{"compound": "Cd₂HgS₂Te", "space_group": "Cm", "method": "CAM-B3LYP", "calculated Eg [eV]": 3.5}